Computed values

LiCrAs (space group P4/nmm, no. 129) by DFT-r2SCAN => net magnetic moment 0.00 μB per atom
InTaS₂ (space group P6₃/mmc, no. 194) by DFT-r2SCAN => net magnetic moment 0.00 μB per atom
MnAg₂Hg₂ (space group C2/m, no. 12) by DFT-r2SCAN => net magnetic moment 0.00 μB per atom
Rb2TiSb2S6 (space group R-3) by r2SCAN+rVV10 => net magnetic moment 0.00 μB per atom
SbSCl (space group Pnma, no. 62) by r2SCAN+rVV10 => net magnetic moment 0.00 μB per atom
TiMnSn (space group Cmmm, no. 65) by DFT-r2SCAN => net magnetic moment 0.82 μB per atom
Ni₃Bi₂S₂ (space group R-3m, no. 166) by r2SCAN+rVV10 => net magnetic moment 0.00 μB per atom
VMnFe2Sb2 (space group P-4m2) by r2SCAN+rVV10 => net magnetic moment 0.33 μB per atom